Ni3Pt2Al4 in C2/m by r2SCAN -> perceptual lightness L* 76, CIELAB red-green coordinate a* 3, yellowness (b*) 7, CIE 1976 a,b chroma 7